{"formula": "amorphous In-Ga-Zn oxide (In:Ga:Zn = 3:2:1)", "case": "O atom (bonded to 1 In, 1 Ga and 1 Zn at 1.81 to 2.13 Å), defect-free, quenched sample 7", "xc": "HSE06 on r2SCAN geometries", "remark": "such values missed their lab check; a learned potential made the glass", "¹⁷O quadrupolar coupling constant C_Q [MHz]": 5.12}
{"formula": "4H-SiC", "sg": "P63mc", "case": "Cl on C's site next to interstitial F, 4H polytype, charge +1, spin 1/2, on the hexagonal site of C, about C1 symmetry, nucleus: F with 1 Si at 1.75 Å, part of the defect, 2.81 Å from the atom with the most spin", "xc": "r2SCAN on HSE06 geometries", "remark": "in a test radical the isotropic part was over 25% off the all-electron value", "Fermi contact hyperfine constant for ¹⁹F [MHz]": -0.97, "anisotropic ¹⁹F hyperfine constant b (A∥ = a + 2b) [MHz]": 1.54}
{"formula": "[Ni(NH₃)₆]3+ in water", "case": "octahedral, S = 1/2", "xc": "B3LYP-D4/C-PCM with no outer waters", "d_min(Ni–NH3) [Å]": 1.958, "greatest Ni–N(H3) separation [Å]": 2.174}
{"formula": "TiN(111) with a complete O monolayer at the would-be N positions and 1/3 ML of H bound to O", "case": "C atom (in C2H5Zn; bonded to 2 H, C and Zn) of the adsorbed product of the step O-H* + ZnEt2 → O-ZnEt* + C2H6, θ = 1.08 nm⁻²", "xc": "r2SCAN+rVV10", "remark": "an idealized termination; the product may have lower forms", "r(C-H) [Å]": 1.09, "bonded C–C distance [Å]": 1.53, "r(C-Zn) [Å]": 1.93, "z coordinate relative to the highest non-hydrogen atom of the slab without adsorbate [Å]": 3.1}
{"formula": "unmodified copper (110)", "case": "ordered monolayer of the thiol C10H5F17S (R-SH → RS* + ½ H2, R = 1H,1H,2H,2H-perfluorodecyl), molecules packed at 3.72 per nm², 2 to a cell", "xc": "rev-vdW-DF2", "remark": "not checked against measurements", "φ (uncoated substrate) [eV]": 4.73}
{"formula": "gallium(III) nitride", "case": "nearest-neighbor O_N–Li_Ga pair, charge +1, spin 1, about C1 symmetry, nucleus: Li with 1 O at 1.91 Å and 3 N at 1.94 to 2.31 Å, part of the defect, 2.23 Å from the atom with the most spin", "xc": "HSE", "⁷Li Fermi contact coupling A_iso [MHz]": -2.17, "⁷Li dipolar hyperfine coupling T (A∥ = a_iso + 2T) [MHz]": -1.52, "C_Q(⁷Li) [MHz]": 0.32, "η_EFG": 0.52, "Voronoi spin population of the atom [electrons]": 0.067, "local p-channel spin population (PAW-sphere projection) [electrons]": 0.007}
{"formula": "a-Ga-Zn-O (cation ratio Ga:Zn = 5:1)", "case": "O atom (bonded to 2 Ga and 1 Zn; 2.49 Å from the defect) at interstitial H (charge -1; as a hydroxyl; nearest metals Ga at 2.4 Å, Ga at 2.5 Å, Ga at 2.9 Å, Ga at 3.0 Å and Ga at 3.2 Å)", "xc": "r²SCAN", "remark": "not checked against measurements; a learned potential made the glass; metals trap two of the electrons; includes a lasting rearrangement of the glass; without the cell's charged background, about 0.2 eV higher per unit of positive charge; with the core hole its sign may differ", "initial-state contribution to the O 1s binding energy shift from the average over O atoms in the defect-free film [eV]": -0.06, "initial-state oxygen 1s core-electron binding energy minus that of the same atom without the defect [eV]": 0.10}
{"formula": "cubic AlOs", "sg": "Pm3̄m", "case": "vacancy-mediated rhodium diffusion, Os-site substitutional–vacancy pair, vacancy also on the Os site", "xc": "r²SCAN", "Bader charge on Rh at the saddle point [e]": -1.75, "μ(Rh) at the transition state [Bohr magnetons]": 0, "transition-state relaxation volume [Å3]": 1.7, "nearest rhodium-aluminum distance at the transition state [Å]": 2.59, "nearest rhodium-osmium distance at the transition state [Å]": 2.91}
{"formula": "α-cristobalite SiO2(101) with 2.4 OSiMe3 and 2.4 OH per nm²", "case": "O atom (in a molecule with no bond to the surface; bonded to H and C; donating an H bond to O) of intact adsorbed EtCOOH, coverage 0.61 per nm²", "xc": "HSE06 ΔSCF on r2SCAN+rVV10 geometries", "remark": "not checked against measurements; one of several forms of this termination; at best metastable, as a reacted form is lower", "core-level O 1s binding-energy shift (relative to O bonded to H and C in gaseous EtCOOH) [eV]": -1.59}
{"formula": "[Zr(C₇H₄O₃)(H₂O)₆]²⁺ complex in water", "case": "square antiprismatic, singlet, ligand bound by 1 carboxyl O and 1 phenolic O; ligand, in any protonation state: salicylate", "xc": "B3LYP-D4/C-PCM with no outer waters", "bond distance between Zr and the ligand's phenolic O [Å]": 2.003, "bond length r(Zr–O) to the ligand's carboxyl group [Å]": 2.087, "distance from Zr to the nearest coordinated water oxygen [Å]": 2.251, "longest Zr–water bond distance [Å]": 2.359}
{"formula": "wurtzite (B4) ZnO with a bare (101̄0) surface", "case": "C atom (in CH3; bonded to 3 H, and to Zn of the surface) of the adsorbed product of the step AlMe3 → AlMe2* + Me*, θ = 0.75 nm⁻²", "xc": "r2SCAN ΔSCF on r2SCAN+rVV10 geometries", "remark": "its lab check passed, but had no case like this; the product may have lower forms", "binding energy E_b of the carbon 1s level with respect to the vacuum level of the surface without adsorbates (calibrated to one measured line) [eV]": 287.87}
{"formula": "cubic indium(III) phosphide", "sg": "F4̄3m", "case": "Si substituting for P at the P core of a 90° Shockley partial, Burgers vector 1/6⟨112⟩, line along ⟨110⟩, glide plane (111), core structure: glide set, with the double-period reconstruction, one defect per 16.7 Å of line", "xc": "HSE06 on r2SCAN geometries", "remark": "the same calculation in r2SCAN missed its lab check in Si; includes the potential of a charged line, which depends on the cell", "defect–dislocation interaction energy at defect charge q = -1, with attraction counted as positive [eV]": 1.11}
{"formula": "otherwise adsorbate-free β2(2×4) GaAs(001)", "case": "reaction PH3(g) + CH3* → PH2* + CH4(g) (exchange with a surface group; the molecule's H atom bonds to the surface group's C atom, and the rest of the molecule stays on the surface) at a surface Ga atom at the trench's edge, H on an adjacent As, 2.55 nm² surface cell", "xc": "r2SCAN+rVV10", "remark": "not checked against measurements", "energy barrier measured from the adsorbed state [eV]": 1.34, "energy of the transition state above the separated reactants [eV]": 0.52, "reverse activation barrier measured from the adsorbed final state [eV]": 0.97}
{"formula": "monoclinic ordered In₀.₁₂₅Al₀.₈₇₅N", "sg": "Cm", "case": "point defect Li_In, ordered alloy phase, chemical potential of lithium set to -0.84 eV and of indium to 0 eV, measured from their elemental values", "xc": "r2SCAN with HSE06 band edges + a polaron self-interaction correction", "remark": "not checked against measurements", "defect formation energy ΔH_D,q (q = -1, E_F = E_V) [eV]": 4.40}
{"formula": "Sn substituted for one Si atom 5.4 Å below the Si-terminated C49-TiSi₂(021) surface", "case": "axes labelled so that a < c < b", "xc": "RPBE on rescaled rev-vdW-DF2 geometries", "remark": "the same calculation in rev-vdW-DF2 missed its lab check on pure metals; the real surface would probably be partly covered by its own adatoms", "energy change on replacing one silicon atom with tin (source: solid α-tin, sink: solid silicon) [eV]": 1.64}
{"formula": "bare (0001)-oriented α-Al₂O₃ substrate", "case": "ordered monolayer of the carboxylic acid C12H25NO2 (R-COOH → RCOO* + H*, R = 11-aminoundecyl, H* on a surface anion), molecules packed at 2.56 per nm², 1 to a cell", "xc": "optB88-vdW on rev-vdW-DF2 geometries", "remark": "this kind of calculation missed its lab check; such changes were mostly too negative", "work function change upon coating (vacuum level shift, no band bending) [eV]": -0.87}
{"formula": "SiO₂ on the (001) surface of Si₀.₇₅Ge₀.₂₅ constrained in plane to the silicon lattice", "case": "Si atom (bonded to 4 O at 1.60 to 1.65 Å; 4.8 Å from the defect's centre; 3.0 Å into the amorphous SiO2 from the interface) at interstitial H (charge +1; 4.8 Å into the amorphous SiO2 from the interface) in a stack", "xc": "PBEsol ΔSCF on HSE06 geometries", "remark": "atoms' shifts narrowly missed their lab check; one small model of the interface; the alloy is an ordered stand-in; the frozen core made Si's shifts 12% too large in test molecules; includes this model's interface dipole", "Si 2p XPS peak shift towards higher binding energy from the mean peak position inside defect-free Si₀.₇₅Ge₀.₂₅ [eV]": 4.19, "silicon 2p chemical shift excluding final-state screening, referred to the average photoemission line inside the Si₀.₇₅Ge₀.₂₅ without the defect [eV]": 2.04, "screening part of ΔBE(Si 2p) vs. avg. BE inside defect-free Si₀.₇₅Ge₀.₂₅ [eV]": 2.15}
{"formula": "AlN(101̄0) (bare)", "case": "band of the symmetric N-C stretch of CH3 bonded to N (the higher in wavenumber of 2 such; 3 modes per cell) at the reacting site after the step Hf(NMe2)4 → Hf(NMe2)3* + NMe2*, cell area 0.9 nm²", "xc": "r2SCAN+rVV10", "remark": "the product may have lower forms", "intensity-weighted mean harmonic frequency [cm-1]": 949, "harmonic frequency with H replaced by D [cm-1]": 826}
{"formula": "rock salt Al0.67Sc0.33N with As on 2.08% of the anion sites", "case": "relaxed lattice parameters and positions (zero stress), one Al₃₂Sc₁₆N₄₇As SQS, no configurational averaging", "xc": "GGA-PBEsol", "remark": "the same calculation in HSE06 missed its lab check", "theoretical band gap (counting any defect levels) [eV]": 1.09}
{"formula": "rhombohedral perovskite lanthanum aluminum oxide", "case": "nearest-neighbor V_Al–Mg_Al pair, most stable configuration of each charge state", "xc": "r²SCAN", "remark": "the pair may not be bound; not checked against measurements", "transition level (2−/4−) above E_v [eV]": 0.66}
{"formula": "amorphous 1:3:2 indium-gallium-zinc oxide", "case": "O atom (bonded to 1 In and 2 Ga; 3.69 Å from the defect) at interstitial H (charge +1; as a hydroxyl; nearest metals Ga at 2.4 Å, Zn at 2.6 Å, In at 3.0 Å, Ga at 3.1 Å and Zn at 3.3 Å)", "xc": "HSE06 on r2SCAN geometries", "remark": "such values missed their lab check; a learned potential made the glass; the sign means little, as η is near 1", "¹⁷O quadrupolar coupling constant C_Q [MHz]": 4.83}
{"formula": "β-silicon nitride", "sg": "P6₃/m", "case": "nearest-neighbor Hᵢ–Mg_Si pair, N↑ − N↓ equivalent to 1 μB at q = 0 and 0 μB at q = -1, higher-lying local minimum at q = 0", "xc": "HISS", "remark": "such values missed their lab check", "vertical emission energy for recombination of a conduction band electron with the defect in charge state 0 [eV]": 4.66, "vertical optical transition energy for hole ionization at q = 0 [eV]": 1.96}
{"formula": "gaseous Mo(CO)4(py)", "case": "name: tetracarbonyl(pyridine)molybdenum", "xc": "G0W0@ωB97X-D3(BJ)//ωB97X-D3(BJ)", "remark": "not checked against measurements", "ionisation energy of occupied level 1, counted from the highest, degenerate levels grouped [eV]": 7.2, "ionisation energy of occupied level 2, counted from the highest, degenerate levels grouped [eV]": 7.5, "ionisation energy of occupied level 3, counted from the highest, degenerate levels grouped [eV]": 10.7, "ionisation energy of occupied level 4, counted from the highest, degenerate levels grouped [eV]": 11.6, "ionisation energy of occupied level 5, counted from the highest, degenerate levels grouped [eV]": 11.8, "ionisation energy of occupied level 6, counted from the highest, degenerate levels grouped [eV]": 12.9}
{"formula": "amorphous In-Zn oxide (In:Zn = 5:1)", "case": "O atom (bonded to 4 In; 3.43 Å from the defect) at interstitial H (charge -1; as H on metal; nearest metals In at 1.8 Å, In at 2.3 Å, In at 2.5 Å, In at 3.1 Å and In at 3.1 Å)", "xc": "r²SCAN", "remark": "such values missed their lab check; a learned potential made the glass; usually not the lowest form at this charge; includes a lasting rearrangement of the glass", "¹⁷O quadrupolar coupling constant C_Q [MHz]": -2.22, "quadrupolar asymmetry": 0.82}
{"formula": "a-Ga-Zn-O (cation ratio Ga:Zn = 1:1)", "case": "O atom (neighbours Ga at 1.81 Å (which has 4 O), Zn at 1.90 Å (4 O), Zn at 1.99 Å (4 O)), quenched structure 6, no defects, broadening of 1 eV, energy axis shifted so the ZnO peak matches experiment", "xc": "r2SCAN with a full core hole", "remark": "such values missed their lab check; a learned potential made the glass", "O K-edge onset energy (σ = 0.25 Mb) [eV]": 532.32, "center of mass of the O K-edge XAS spectrum between 528 and 548 eV [eV]": 538.59, "O K-edge XAS peak position (1st of 2 peaks) [eV]": 535.3, "O K-edge absorption peak energy (2nd of 2 peaks) [eV]": 545.6}
{"formula": "gaseous ZrBrF3", "xc": "ωB97X-D3(BJ)", "magnitude of the dipole moment [D]": 0.09}
{"formula": "amorphous 5:1:3 indium-gallium-zinc oxide", "case": "In atom (bonded to 5 O; 3.94 Å from the defect) at an O vacancy holding one H (charge -1; as H on metal; the missing O was bonded to 4 In; nearest metals In at 1.8 Å, In at 1.9 Å, In at 2.1 Å, In at 2.8 Å and Ga at 3.7 Å)", "xc": "HSE06 on r2SCAN geometries", "remark": "such values missed their lab check, which had only other elements; a learned potential made the glass; it may ionize in a larger cell; metals trap two of the electrons, and in HSE06 such forms are almost never as stable as charge +1", "¹¹⁵In quadrupolar coupling constant C_Q [MHz]": -334}
{"formula": "diamond cubic Si", "sg": "Fd-3m", "case": "Pt on Si's site next to Te on Si's site, net spin 1 μB at charge +1 and 0 μB at charge 0", "xc": "DD-r2SCAN + one-dimensional multiphonon theory with HSE06 coupling", "remark": "the spin is unsure; from an extrapolated curve; other routes probably dominate; such values missed their lab check badly, and real capture can be far faster", "σ_p (direct multiphonon, 300 K, q = 0) [cm²]": 4.1e-19}
{"formula": "cubic trimolybdenum silicide", "sg": "Pm3̄n", "case": "vacancy-mediated indium diffusion, Mo-site substitutional–vacancy pair, vacancy also on the Mo site", "xc": "r²SCAN", "remark": "not checked against measurements; an upper bound; activation energies built on it missed their lab check", "activation energy for migration in three dimensions [eV]": 3.54, "peak energy of the highest impurity–vacancy exchange step, measured from the most strongly bound impurity–vacancy pair [eV]": 3.19}
{"formula": "H adatom on Ru(101̄5) precovered with 5.9 Si atoms per nm²", "case": "surface cell area 1.35 nm²", "xc": "rev-vdW-DF2", "adsorbate net charge from Bader charge analysis [e]": -0.25, "work-function difference between the surface with and without the adsorbate [eV]": 0.00, "ω_max of the adsorbate (harmonic) [cm-1]": 1158}
{"formula": "antipolar orthorhombic (Pbca) Hf0.5Zr0.5O2 with Y on 12.5% of the cation sites and F on 6.25% of the anion sites", "case": "stress-free, one quasi-random Hf14Zr14Y4O60F4 cell", "xc": "r²SCAN", "remark": "not checked against measurements", "energy relative to the polar orthorhombic Pca2_1 phase [meV per formula unit]": -8.3}
{"formula": "gas-phase dissociative electron attachment e⁻ + Sc(NH2)(OEt)2 → Sc(NH2)(OEt) + OEt⁻", "xc": "r2SCAN-D4//ωB97X-D3(BJ)", "remark": "not checked against measurements", "reaction threshold energy from thermochemistry at 0 K [eV]": 3.31}